Simulation summary

Within LAK on r2SCAN geometries, an O atom (bonded to 3 In and 1 Ga; 3.54 Å from the defect) at interstitial H (charge +1; as a hydroxyl; nearest metals Zn at 2.5 Å, Zn at 2.5 Å, In at 2.5 Å, Ga at 2.8 Å and Ga at 2.8 Å) in amorphous In-Ga-Zn-O (In:Ga:Zn = 4:2:3) (remark: such values missed their lab check; a learned potential made the glass) is found to have a ¹⁷O C_Q of -2.39 MHz.